| Formula | Method | Result |
|---|---|---|
| dissociation of Ta(CH3O)2(NH)* into Ta(CH3O)2N* and H* on N-terminated ε-TaN(10-11) | rev-vdW-DF2 | length of the breaking N-H bond in the transition state 1.35 Å; magnitude of the imaginary frequency at the transition state in the rigid-slab approximation 1601 1/cm; net Bader charge of the adsorbate at the transition state -0.42 e; ΔZPE‡ (forward) -0.13 eV |
| transformation of surface-bound MoO(NH) into surface-bound Mo(OH)N on the Mo/N-terminated (001) facet of β-phase Mo2N | rev-vdW-DF2 | length of the breaking N-H bond in the transition state 1.34 Å; r(H···O) of the newly forming bond in the transition structure 1.27 Å; magnitude of the imaginary frequency at the transition state in the rigid-slab approximation 1715 1/cm; net Bader charge of the adsorbate at the transition state -0.60 e; ΔZPE‡ (forward) -0.13 eV |